Relaxed structures from a DFT study of these cases:
- the C-C pair (interstitial C) in Co (Fm-3m); 108-site supercell
- interstitial C in Co (Fm-3m); 108-site supercell

They can include metastable forms, forms that only their symmetry keeps from distorting, and reference structures, such as a clean host or a free molecule. Many lattices were held, and may come from another functional. Learned potentials proposed many of the starting structures, and made any amorphous part.

A supercell with C in place of Co (1 C and 107 Co atoms, net moment 192.5 μB), relaxed in r2SCAN:
108
Lattice="0 -10.5386 0 -10.5386 0 0 0 0 -10.5386" pbc="T T T"
Co -7.032 -10.533 -10.533
Co -3.506 -10.533 -10.533
Co 0 -10.506 -10.506
Co -8.815 -8.782 -10.506
Co -1.724 -8.782 -10.506
Co 0 -7.058 -10.506
Co -7.032 -7.031 -10.533
Co -3.506 -7.031 -10.533
Co -8.788 -5.276 -10.533
Co -5.269 -5.273 -10.535
Co -1.751 -5.276 -10.533
Co -7.03 -3.513 -10.535
Co -3.509 -3.513 -10.535
Co -5.269 -1.752 -10.535
Co -8.788 -1.75 -10.533
Co -1.751 -1.75 -10.533
Co -8.815 -10.506 -8.782
Co -1.724 -10.506 -8.782
Co -7.017 -8.782 -8.782
Co -3.522 -8.782 -8.782
C 0 -8.782 -8.782
Co -8.815 -7.058 -8.782
Co -1.724 -7.058 -8.782
Co -5.269 -7.026 -8.782
Co -7.042 -5.285 -8.782
Co -3.497 -5.285 -8.782
Co 0 -5.26 -8.782
Co -8.783 -3.513 -8.782
Co -5.269 -3.513 -8.782
Co -1.756 -3.513 -8.782
Co 0 -1.766 -8.782
Co -7.042 -1.741 -8.782
Co -3.497 -1.741 -8.782
Co -5.269 0.001 -8.782
Co 0 -10.506 -7.058
Co -8.815 -8.782 -7.058
Co -1.724 -8.782 -7.058
Co 0 -7.058 -7.058
Co -7.032 -10.533 -7.031
Co -3.506 -10.533 -7.031
Co -5.269 -8.782 -7.026
Co -7.032 -7.031 -7.031
Co -3.506 -7.031 -7.031
Co -8.788 -5.276 -7.031
Co -5.269 -5.273 -7.03
Co -1.751 -5.276 -7.031
Co -7.03 -3.513 -7.03
Co -3.509 -3.513 -7.03
Co 0 -3.513 -7.026
Co -5.269 -1.752 -7.03
Co -8.788 -1.75 -7.031
Co -1.751 -1.75 -7.031
Co -8.788 -10.533 -5.276
Co -5.269 -10.535 -5.273
Co -1.751 -10.533 -5.276
Co -7.042 -8.782 -5.285
Co -3.497 -8.782 -5.285
Co 0 -8.782 -5.26
Co -8.788 -7.031 -5.276
Co -5.269 -7.03 -5.273
Co -1.751 -7.031 -5.276
Co -7.029 -5.272 -5.272
Co -3.51 -5.272 -5.272
Co 0 -5.285 -5.285
Co -8.786 -3.513 -5.273
Co -5.269 -3.513 -5.272
Co -1.753 -3.513 -5.273
Co -7.029 -1.753 -5.272
Co -3.51 -1.753 -5.272
Co 0 -1.741 -5.285
Co -7.03 -10.535 -3.513
Co -3.509 -10.535 -3.513
Co -8.783 -8.782 -3.513
Co -5.269 -8.782 -3.513
Co -1.756 -8.782 -3.513
Co -7.03 -7.03 -3.513
Co -3.509 -7.03 -3.513
Co 0 -7.026 -3.513
Co -8.786 -5.273 -3.513
Co -5.269 -5.272 -3.513
Co -1.753 -5.273 -3.513
Co -7.029 -3.513 -3.513
Co -3.51 -3.513 -3.513
Co 0 -3.513 -3.513
Co -8.786 -1.752 -3.513
Co -5.269 -1.754 -3.513
Co -1.753 -1.752 -3.513
Co 0 0.001 -3.513
Co -5.269 -10.535 -1.752
Co 0 -8.782 -1.766
Co -5.269 -7.03 -1.752
Co -7.029 -5.272 -1.753
Co -3.51 -5.272 -1.753
Co -8.786 -3.513 -1.752
Co -5.269 -3.513 -1.754
Co -1.753 -3.513 -1.752
Co -7.029 -1.753 -1.753
Co -3.51 -1.753 -1.753
Co -8.788 -10.533 -1.75
Co -1.751 -10.533 -1.75
Co -7.042 -8.782 -1.741
Co -3.497 -8.782 -1.741
Co -8.788 -7.031 -1.75
Co -1.751 -7.031 -1.75
Co 0 -5.285 -1.741
Co 0 -1.741 -1.741
Co -5.269 -8.782 0.001
Co 0 -3.513 0.001

A supercell with C in place of Co (1 C and 107 Co atoms, net moment 189.2 μB), relaxed in r2SCAN:
108
Lattice="0 -10.5386 0 -10.5386 0 0 0 0 -10.5386" pbc="T T T"
Co -8.702 -8.782 -10.523
Co -5.269 -8.782 -10.537
Co -1.837 -8.782 -10.523
Co 0 -6.945 -10.523
Co -5.269 -5.264 -10.532
Co -7.021 -3.513 -10.532
Co -3.518 -3.513 -10.532
Co 0 -3.513 -10.537
Co -5.269 -1.761 -10.532
Co 0 -0.08 -10.523
C 0 -8.782 -10.394
Co -8.786 -10.535 -8.774
Co -5.269 -10.534 -8.779
Co -1.753 -10.535 -8.774
Co -7.032 -8.782 -8.774
Co -3.506 -8.782 -8.774
Co -8.786 -7.03 -8.774
Co -5.269 -7.03 -8.779
Co -1.753 -7.03 -8.774
Co -7.036 -5.28 -8.778
Co -3.503 -5.28 -8.778
Co 0 -5.276 -8.774
Co -8.787 -3.513 -8.779
Co -5.269 -3.513 -8.771
Co -1.752 -3.513 -8.779
Co -7.036 -1.746 -8.778
Co -3.503 -1.746 -8.778
Co 0 -1.75 -8.774
Co -7.029 -10.536 -7.024
Co -3.509 -10.536 -7.024
Co 0 -10.527 -7.026
Co -8.794 -8.782 -7.026
Co -5.269 -8.782 -7.024
Co -1.745 -8.782 -7.026
Co -7.029 -7.028 -7.024
Co -3.509 -7.028 -7.024
Co 0 -7.037 -7.026
Co -8.784 -5.273 -7.024
Co -5.269 -5.273 -7.028
Co -1.754 -5.273 -7.024
Co -7.03 -3.513 -7.028
Co -3.509 -3.513 -7.028
Co 0 -3.513 -7.024
Co -8.784 -1.753 -7.024
Co -5.269 -1.752 -7.028
Co -1.754 -1.753 -7.024
Co -7.033 -8.782 -5.277
Co -3.505 -8.782 -5.277
Co 0 -8.782 -5.273
Co -8.782 -7.025 -5.265
Co -5.269 -7.027 -5.274
Co -1.757 -7.025 -5.265
Co -7.027 -5.27 -5.272
Co -3.512 -5.27 -5.272
Co 0 -5.277 -5.277
Co -8.783 -3.513 -5.274
Co -5.269 -3.513 -5.275
Co -1.756 -3.513 -5.274
Co -7.027 -1.756 -5.272
Co -3.512 -1.756 -5.272
Co 0 -1.749 -5.277
Co -8.782 -0.001 -5.265
Co -5.269 0.001 -5.274
Co -1.757 -0.001 -5.265
Co -8.781 -8.782 -3.516
Co -5.269 -8.782 -3.518
Co -1.757 -8.782 -3.516
Co -7.025 -7.026 -3.516
Co -3.514 -7.026 -3.516
Co 0 -7.025 -3.516
Co -8.782 -5.268 -3.516
Co -5.269 -5.269 -3.516
Co -1.756 -5.268 -3.516
Co -7.026 -3.513 -3.516
Co -3.513 -3.513 -3.516
Co 0 -3.513 -3.518
Co -8.782 -1.757 -3.516
Co -5.269 -1.756 -3.516
Co -1.756 -1.757 -3.516
Co -7.025 0 -3.516
Co -3.514 0 -3.516
Co 0 -0.001 -3.516
Co -7.019 -8.782 -1.761
Co -3.519 -8.782 -1.761
Co 0 -8.782 -1.801
Co -8.771 -7.014 -1.764
Co -5.269 -7.024 -1.757
Co -1.768 -7.014 -1.764
Co -7.023 -5.266 -1.755
Co -3.516 -5.266 -1.755
Co 0 -5.263 -1.761
Co -8.78 -3.513 -1.757
Co -5.269 -3.513 -1.759
Co -1.759 -3.513 -1.757
Co -7.023 -1.759 -1.755
Co -3.516 -1.759 -1.755
Co 0 -1.763 -1.761
Co -8.771 -0.011 -1.764
Co -5.269 -0.002 -1.757
Co -1.768 -0.011 -1.764
Co -7.019 -7.02 0.001
Co -3.52 -7.02 0.001
Co -8.776 -5.262 0.001
Co -1.763 -5.262 0.001
Co -8.776 -1.764 0.001
Co -1.763 -1.764 0.001
Co -7.019 -0.006 0.001
Co -3.52 -0.006 0.001

A supercell with interstitial C (1 C and 108 Co atoms, net moment 190.5 μB), relaxed in r2SCAN:
109
Lattice="0 -10.5386 0 -10.5386 0 0 0 0 -10.5386" pbc="T T T"
Co -3.513 -8.782 -8.89
Co -10.528 -8.782 -8.793
Co -7.037 -8.782 -8.793
Co -8.782 -7.022 -8.786
Co -5.286 -7.009 -8.799
Co -1.739 -7.009 -8.799
Co -10.535 -5.266 -8.785
Co -7.029 -5.266 -8.785
Co -3.513 -5.258 -8.793
Co -8.782 -3.513 -8.789
Co -5.273 -3.513 -8.786
Co -1.753 -3.513 -8.786
Co -10.535 -1.76 -8.785
Co -7.029 -1.76 -8.785
Co -3.513 -1.767 -8.793
Co -8.782 -0.003 -8.786
Co -5.286 -0.017 -8.799
Co -1.739 -0.017 -8.799
Co -8.782 -8.782 -7.026
Co -5.377 -8.782 -7.026
C -3.513 -8.782 -7.026
Co -1.649 -8.782 -7.026
Co -10.528 -7.015 -7.026
Co -7.037 -7.015 -7.026
Co -3.513 -6.918 -7.026
Co -8.782 -5.261 -7.026
Co -5.28 -5.258 -7.026
Co -1.746 -5.258 -7.026
Co -10.53 -3.513 -7.026
Co -7.034 -3.513 -7.026
Co -3.513 -3.513 -7.026
Co -8.782 -1.765 -7.026
Co -5.28 -1.767 -7.026
Co -1.746 -1.767 -7.026
Co -3.513 -0.108 -7.026
Co -10.528 -0.011 -7.026
Co -7.037 -0.011 -7.026
Co -10.528 -8.782 -5.258
Co -7.037 -8.782 -5.258
Co -8.782 -7.022 -5.266
Co -5.286 -7.009 -5.252
Co -1.739 -7.009 -5.252
Co -10.535 -5.266 -5.267
Co -7.029 -5.266 -5.267
Co -3.513 -5.258 -5.258
Co -8.782 -3.513 -5.263
Co -5.273 -3.513 -5.266
Co -1.753 -3.513 -5.266
Co -10.535 -1.76 -5.267
Co -7.029 -1.76 -5.267
Co -3.513 -1.767 -5.258
Co -8.782 -0.003 -5.266
Co -5.286 -0.017 -5.252
Co -1.739 -0.017 -5.252
Co -3.513 -8.782 -5.162
Co -8.782 -8.782 -3.505
Co -5.28 -8.782 -3.502
Co -1.746 -8.782 -3.502
Co -10.535 -7.023 -3.509
Co -7.029 -7.023 -3.509
Co -3.513 -7.015 -3.502
Co -8.782 -5.267 -3.51
Co -5.272 -5.266 -3.509
Co -1.754 -5.266 -3.509
Co -10.536 -3.513 -3.51
Co -7.028 -3.513 -3.51
Co -3.513 -3.513 -3.505
Co -8.782 -1.759 -3.51
Co -5.272 -1.76 -3.509
Co -1.754 -1.76 -3.509
Co -10.535 -0.003 -3.509
Co -7.029 -0.003 -3.509
Co -3.513 -0.011 -3.502
Co -10.53 -8.782 -1.756
Co -7.034 -8.782 -1.756
Co -3.513 -8.782 -1.756
Co -8.782 -7.019 -1.756
Co -5.273 -7.022 -1.756
Co -1.753 -7.022 -1.756
Co -10.536 -5.267 -1.756
Co -7.028 -5.267 -1.756
Co -3.513 -5.261 -1.756
Co -8.782 -3.513 -1.756
Co -5.276 -3.513 -1.756
Co -1.75 -3.513 -1.756
Co -10.536 -1.759 -1.756
Co -7.028 -1.759 -1.756
Co -3.513 -1.765 -1.756
Co -8.782 -0.006 -1.756
Co -5.273 -0.003 -1.756
Co -1.753 -0.003 -1.756
Co -8.782 -8.782 -0.008
Co -5.28 -8.782 -0.011
Co -1.746 -8.782 -0.011
Co -10.535 -7.023 -0.003
Co -7.029 -7.023 -0.003
Co -3.513 -7.015 -0.011
Co -8.782 -5.267 -0.002
Co -5.272 -5.266 -0.003
Co -1.754 -5.266 -0.003
Co -10.536 -3.513 -0.002
Co -7.028 -3.513 -0.002
Co -3.513 -3.513 -0.008
Co -8.782 -1.759 -0.002
Co -5.272 -1.76 -0.003
Co -1.754 -1.76 -0.003
Co -10.535 -0.003 -0.003
Co -7.029 -0.003 -0.003
Co -3.513 -0.011 -0.011

A supercell with interstitial C and interstitial C (2 C and 108 Co atoms, net moment 188.2 μB), relaxed in r2SCAN:
110
Lattice="0 -10.5386 0 -10.5386 0 0 0 0 -10.5386" pbc="T T T"
Co -8.792 -10.517 -8.782
Co -1.747 -10.529 -8.782
Co -5.263 -10.395 -8.782
Co -10.534 -8.778 -8.782
Co -7.047 -8.772 -8.782
Co -3.493 -8.76 -8.782
Co -8.786 -7.03 -8.782
Co -5.289 -7.047 -8.782
Co -1.735 -7.036 -8.782
Co -3.52 -5.413 -8.782
Co -10.528 -5.291 -8.782
Co -7.035 -5.279 -8.782
Co -5.325 -3.568 -8.782
C -3.445 -3.58 -8.782
Co -8.804 -3.533 -8.782
Co -1.613 -3.506 -8.782
Co -7.169 -1.763 -8.782
Co -10.517 -1.737 -8.782
C -5.337 -1.689 -8.782
Co -3.457 -1.701 -8.782
Co -10.537 -10.532 -7.02
Co -7.047 -10.517 -7.006
Co -3.5 -10.514 -7.001
Co -8.787 -8.777 -7.018
Co -5.272 -8.766 -7.006
Co -1.75 -8.78 -7.02
Co -10.534 -7.03 -7.018
Co -7.032 -7.028 -7.02
Co -3.51 -7.042 -7.006
Co -8.784 -5.276 -7.02
Co -5.282 -5.293 -7.001
Co -1.735 -5.29 -7.006
Co -10.522 -3.516 -7.006
Co -7.05 -3.526 -7.001
Co -8.799 -1.753 -7.006
Co -1.732 -1.743 -7.001
Co -3.496 -3.529 -6.904
Co -5.286 -1.74 -6.904
Co -8.787 -10.532 -5.264
Co -5.273 -10.523 -5.254
Co -1.752 -10.534 -5.264
Co -10.537 -8.781 -5.265
Co -7.032 -8.777 -5.264
Co -3.509 -8.782 -5.257
Co -8.783 -7.027 -5.265
Co -5.273 -7.026 -5.257
Co -1.75 -7.031 -5.264
Co -10.534 -5.276 -5.264
Co -7.03 -5.274 -5.264
Co -3.509 -5.285 -5.254
Co -8.782 -3.516 -5.257
Co -5.278 -3.521 -5.252
Co -1.741 -3.517 -5.254
Co -7.041 -1.753 -5.254
Co 0 -1.753 -5.257
Co -3.504 -1.748 -5.252
Co -10.537 -10.531 -3.513
Co -7.033 -10.532 -3.513
Co -3.51 -10.529 -3.513
Co -8.785 -8.779 -3.513
Co -5.276 -8.773 -3.513
Co -1.748 -8.781 -3.513
Co -10.536 -7.029 -3.513
Co -7.034 -7.027 -3.513
Co -3.506 -7.035 -3.513
Co -8.783 -5.277 -3.513
Co -5.272 -5.279 -3.513
Co -1.75 -5.276 -3.513
Co -10.53 -3.52 -3.513
Co -7.035 -3.516 -3.513
Co -3.509 -3.517 -3.513
Co -5.273 -1.753 -3.513
Co -1.747 -1.753 -3.513
Co -8.791 -1.75 -3.513
Co -8.787 -10.532 -1.761
Co -5.273 -10.523 -1.772
Co -1.752 -10.534 -1.762
Co -10.537 -8.781 -1.761
Co -7.032 -8.777 -1.761
Co -3.509 -8.782 -1.769
Co -8.783 -7.027 -1.761
Co -5.273 -7.026 -1.769
Co -1.75 -7.031 -1.761
Co -10.534 -5.276 -1.761
Co -7.03 -5.274 -1.762
Co -3.509 -5.285 -1.772
Co -8.782 -3.516 -1.769
Co -5.278 -3.521 -1.773
Co -1.741 -3.517 -1.772
Co -7.041 -1.753 -1.772
Co 0 -1.753 -1.769
Co -3.504 -1.748 -1.773
Co -3.496 -3.529 -0.121
Co -5.286 -1.74 -0.121
Co -10.537 -10.532 -0.006
Co -7.047 -10.517 -0.019
Co -3.5 -10.514 -0.025
Co -8.787 -8.777 -0.008
Co -5.272 -8.766 -0.02
Co -1.75 -8.78 -0.006
Co -10.534 -7.03 -0.008
Co -7.032 -7.028 -0.006
Co -3.51 -7.042 -0.02
Co -8.784 -5.276 -0.006
Co -5.282 -5.293 -0.025
Co -1.735 -5.29 -0.019
Co -10.522 -3.516 -0.02
Co -7.05 -3.526 -0.025
Co -8.799 -1.753 -0.02
Co -1.732 -1.743 -0.025

A supercell with interstitial C and interstitial C (2 C and 108 Co atoms, net moment 187.8 μB), relaxed in r2SCAN:
110
Lattice="0 -10.5386 0 -10.5386 0 0 0 0 -10.5386" pbc="T T T"
Co -7.134 -8.782 -8.782
Co -3.405 -8.782 -8.782
Co 0 -8.773 -8.782
C -5.269 -8.679 -8.782
Co -8.8 -7.021 -8.782
Co -1.738 -7.021 -8.782
Co -5.269 -6.857 -8.782
Co -7.065 -5.269 -8.782
Co -3.473 -5.269 -8.782
Co 0 -5.269 -8.782
Co -5.269 -3.682 -8.782
Co -8.8 -3.518 -8.782
Co -1.738 -3.518 -8.782
C -5.269 -1.86 -8.782
Co -7.134 -1.756 -8.782
Co -3.405 -1.756 -8.782
Co 0 -1.765 -8.782
Co -8.8 0 -8.782
Co -5.269 0 -8.782
Co -1.739 0 -8.782
Co -8.797 -8.779 -7.013
Co -1.742 -8.779 -7.013
Co -7.046 -7.008 -7.005
Co -3.492 -7.008 -7.005
Co 0 -7.023 -7.016
Co -8.792 -5.269 -7.019
Co -5.269 -5.269 -6.986
Co -1.747 -5.269 -7.019
Co -7.046 -3.531 -7.005
Co -3.492 -3.531 -7.005
Co 0 -3.516 -7.016
Co -8.797 -1.76 -7.013
Co -1.742 -1.76 -7.013
Co -7.063 0 -6.988
Co -3.475 0 -6.988
Co 0 0 -7.02
Co -5.269 -8.782 -6.918
Co -5.269 -1.756 -6.918
Co -7.039 -8.779 -5.255
Co -3.5 -8.779 -5.255
Co 0 -8.78 -5.26
Co -8.787 -7.023 -5.264
Co -5.269 -7.021 -5.251
Co -1.751 -7.023 -5.264
Co -7.032 -5.269 -5.26
Co -3.506 -5.269 -5.26
Co 0 -5.269 -5.264
Co -8.787 -3.516 -5.264
Co -5.269 -3.518 -5.251
Co -1.751 -3.516 -5.264
Co -7.039 -1.76 -5.255
Co -3.5 -1.76 -5.255
Co 0 -1.759 -5.26
Co -8.79 0 -5.261
Co -5.269 0 -5.252
Co -1.748 0 -5.261
Co -8.792 -8.78 -3.513
Co -5.269 -8.773 -3.513
Co -1.747 -8.78 -3.513
Co -7.035 -7.023 -3.513
Co -3.504 -7.023 -3.513
Co 0 -7.021 -3.513
Co -8.787 -5.269 -3.513
Co -5.269 -5.269 -3.513
Co -1.751 -5.269 -3.513
Co -7.035 -3.516 -3.513
Co -3.504 -3.516 -3.513
Co 0 -3.518 -3.513
Co -8.792 -1.759 -3.513
Co -5.269 -1.765 -3.513
Co -1.747 -1.759 -3.513
Co -7.031 0 -3.513
Co -3.507 0 -3.513
Co 0 0 -3.513
Co -7.039 -8.779 -1.771
Co -3.5 -8.779 -1.771
Co 0 -8.78 -1.766
Co -8.787 -7.023 -1.762
Co -5.269 -7.021 -1.775
Co -1.751 -7.023 -1.762
Co -7.032 -5.269 -1.766
Co -3.506 -5.269 -1.766
Co 0 -5.269 -1.762
Co -8.787 -3.516 -1.762
Co -5.269 -3.518 -1.775
Co -1.751 -3.516 -1.762
Co -7.039 -1.76 -1.771
Co -3.5 -1.76 -1.771
Co 0 -1.759 -1.766
Co -8.79 0 -1.765
Co -5.269 0 -1.774
Co -1.748 0 -1.765
Co -5.269 -8.782 -0.108
Co -5.269 -1.756 -0.108
Co -8.797 -8.779 -0.013
Co -1.742 -8.779 -0.013
Co -7.046 -7.008 -0.021
Co -3.492 -7.008 -0.021
Co 0 -7.023 -0.009
Co -8.792 -5.269 -0.007
Co -5.269 -5.269 -0.04
Co -1.747 -5.269 -0.007
Co -7.046 -3.531 -0.021
Co -3.492 -3.531 -0.021
Co 0 -3.516 -0.009
Co -8.797 -1.76 -0.013
Co -1.742 -1.76 -0.013
Co -7.063 0 -0.037
Co -3.475 0 -0.037
Co 0 0 -0.006

A supercell with interstitial C and interstitial C (2 C and 108 Co atoms, net moment 188.8 μB), relaxed in r2SCAN:
110
Lattice="0 -10.5386 0 -10.5386 0 0 0 0 -10.5386" pbc="T T T"
Co -10.526 -10.535 -10.53
Co -5.283 -8.756 -10.53
Co -1.734 -8.759 -10.523
Co -3.509 -7.013 -10.53
Co -8.787 -5.274 -10.535
Co -1.73 -1.77 -10.53
Co -3.486 -10.512 -10.443
Co -8.792 -10.529 -8.774
Co -1.729 -10.526 -8.769
Co -5.271 -10.436 -8.774
Co -10.532 -8.769 -8.779
Co -7.038 -8.773 -8.779
Co -3.5 -8.755 -8.769
Co -8.789 -7.025 -8.78
Co -5.273 -7.023 -8.779
Co -1.743 -7.02 -8.779
Co -7.039 -5.281 -8.78
Co -3.503 -5.279 -8.774
Co 0.001 -5.276 -8.78
Co -5.272 -3.625 -8.782
Co -8.794 -3.527 -8.78
Co -1.747 -3.526 -8.779
Co -10.536 -1.761 -8.779
Co -7.138 -1.759 -8.782
C -5.275 -1.763 -8.771
Co -3.41 -1.758 -8.774
Co -10.528 -10.534 -7.022
Co -7.05 -10.525 -7.008
Co -3.494 -10.519 -7.007
Co -8.784 -8.774 -7.023
Co -5.271 -8.769 -7.015
Co -1.746 -8.772 -7.023
Co -10.535 -7.022 -7.02
Co -7.031 -7.026 -7.023
Co -3.509 -7.015 -7.022
Co -8.787 -5.274 -7.024
Co -5.277 -5.281 -7.015
Co -1.748 -5.271 -7.023
Co -7.047 -3.534 -7.008
Co -3.499 -3.537 -7.008
Co 0 -3.518 -7.023
Co -8.794 -1.764 -7.015
Co -1.744 -1.758 -7.015
Co -5.278 -1.765 -6.911
Co -8.785 -10.536 -5.273
Co -5.279 -10.529 -5.269
Co -1.739 -10.533 -5.279
Co -10.532 -8.775 -5.271
Co -7.03 -8.778 -5.269
Co -3.507 -8.764 -5.279
Co -8.784 -7.024 -5.269
Co -5.271 -7.023 -5.265
Co -1.75 -7.02 -5.271
Co -10.537 -5.271 -5.269
Co -7.032 -5.275 -5.268
Co -3.511 -5.272 -5.273
Co -8.788 -3.52 -5.268
Co -5.275 -3.531 -5.26
Co -1.752 -3.517 -5.269
Co -10.536 -1.759 -5.265
Co -7.044 -1.762 -5.26
Co -3.503 -1.766 -5.269
Co -3.504 -10.53 -3.627
Co -10.526 -10.531 -3.524
Co -7.038 -10.537 -3.523
Co -8.782 -8.777 -3.515
Co -5.283 -8.758 -3.53
Co -1.735 -8.761 -3.531
Co -10.534 -7.021 -3.515
Co -7.034 -7.024 -3.516
Co -3.505 -7.014 -3.524
Co -8.785 -5.273 -3.518
Co -5.273 -5.28 -3.516
Co -1.751 -5.269 -3.515
Co -10.537 -3.521 -3.516
Co -7.036 -3.523 -3.515
Co -3.511 -3.526 -3.523
Co -8.792 -1.761 -3.516
Co -5.288 -1.776 -3.532
Co -1.732 -1.77 -3.53
Co -8.785 -10.534 -1.76
Co -5.372 -10.537 -1.765
C -3.507 -10.532 -1.767
Co -1.644 -10.536 -1.756
Co -10.527 -8.768 -1.758
Co -7.035 -8.769 -1.76
Co -3.51 -8.67 -1.756
Co -8.783 -7.019 -1.758
Co -5.279 -7.016 -1.765
Co -1.743 -7.014 -1.758
Co -10.532 -5.27 -1.758
Co -7.039 -5.275 -1.76
Co -3.509 -5.272 -1.76
Co -8.788 -3.526 -1.76
Co -5.282 -3.54 -1.769
Co -1.744 -3.522 -1.76
Co -3.511 -1.859 -1.765
Co -10.528 -1.766 -1.765
Co -7.053 -1.769 -1.769
Co -5.296 -1.783 -0.096
Co -7.052 -10.525 -0.009
Co -8.784 -8.777 0
Co -10.534 -7.021 -0.003
Co -7.031 -7.024 0
Co -5.273 -5.282 -0.009
Co -1.751 -5.271 0
Co -10.537 -3.518 0
Co -7.049 -3.536 -0.016
Co -3.499 -3.539 -0.009
Co -8.795 -1.76 -0.009
